monoclinic ZrO2 (P21/c) in which yttrium takes 6.25% of the metal sites by successively filling neighboring metal planes normal to the polar phase's c axis and is compensated by vacancies at 1.56% of the oxygen positions, no applied stress or strain, modeled with a Zr30Y2O63 cell
functional: r²SCAN
remark: not checked against measurements
energy relative to the polar o-phase (Pca2_1): -41.8 meV per formula unit